Calculated properties

triclinic Al2H3F3 (space group P1) | r2SCAN | magnetization M 0.00 μB/atom
rhombohedral Pt3OsB (space group R-3m) | r2SCAN | magnetization M 0.00 μB/atom
ZrTi2Al (space group Cmcm) | r2SCAN | magnetization M 0.00 μB/atom
trigonal V6C2N (space group P-31m) | r2SCAN | magnetization M 0.00 μB/atom
orthorhombic Y2Se3 (space group Fddd) | r²SCAN+rVV10 | magnetization M 0.00 μB/atom
hexagonal BiLi3S4 (space group P63/mmc) | r²SCAN+rVV10 | magnetization M 0.00 μB/atom
half-Heusler RhHfSb | r²SCAN+rVV10 | magnetization M 0.00 μB/atom
hexagonal Lu (space group P63/mmc) | PBE | magnetization M 0.00 μB/atom
CaNi2 (space group P63/mmc) | r2SCAN | magnetization M 0.09 μB/atom
rhombohedral SmSI (space group R-3m) | rev-vdW-DF2 (remark: 4f moments left out) | magnetization M 0.00 μB/atom
K2SiS3 (space group C2/m) | r²SCAN+rVV10 | magnetization M 0.00 μB/atom
hexagonal Hf (space group P6/mmm) | r2SCAN | magnetization M 0.00 μB/atom
tetragonal IrKP (space group P4/nmm) | r²SCAN+rVV10 | magnetization M 0.00 μB/atom
Cs2CuSbCl6 (space group Fm-3m) | r²SCAN+rVV10 | magnetization M 0.00 μB/atom
orthorhombic CrAgO4 (space group Cmcm) | r²SCAN+U | magnetization M 0.00 μB/atom
orthorhombic Pd2RbP2 (space group Cmmm) | r2SCAN | magnetization M 0.00 μB/atom
rhombohedral Th3CsSb4 (space group R-3m) | PBE | magnetization M 0.00 μB/atom
tetragonal Ga2BeRu2La (space group P4/mmm) | r2SCAN | magnetization M 0.00 μB/atom
tetragonal Ir2KSiB (space group I4mm) | r2SCAN | magnetization M 0.00 μB/atom
orthorhombic Cu4Er3Si4 (space group Immm) | r2SCAN (remark: 4f moments left out) | magnetization M 0.00 μB/atom
monoclinic AuPt2Mg (space group P2/m) | r2SCAN | magnetization M 0.00 μB/atom
SrNbO2N (space group Ima2) | r²SCAN+rVV10 | magnetization M 0.00 μB/atom
orthorhombic Ir3Mg (space group Imm2) | r2SCAN | magnetization M 0.00 μB/atom
rhombohedral Nb2MgB5 (space group R-3m) | r2SCAN | magnetization M 0.00 μB/atom
tetragonal CdLiPO4 (space group I-4) | r²SCAN+rVV10 | magnetization M 0.00 μB/atom
NaSbSe2 (space group C2/c) | r²SCAN+rVV10 | magnetization M 0.00 μB/atom
Tl8Si3Te3S7 (space group P1) | r²SCAN+rVV10 | magnetization M 0.00 μB/atom
monoclinic UPb2O5 (space group P2/m) | r2SCAN | magnetization M 0.00 μB/atom
orthorhombic UPbO4 (space group Pbcm) | r2SCAN | magnetization M 0.00 μB/atom
triclinic Mo4Ru2BiSe8 (space group P-1) | r²SCAN+rVV10 (remark: the magnetic order is undecided) | magnetization M 0.03 μB/atom
cubic Ru2TiSc (space group Fm-3m) | r²SCAN+rVV10 | magnetization M 0.00 μB/atom
orthorhombic ZnRhLa (space group Pnma) | r2SCAN | magnetization M 0.00 μB/atom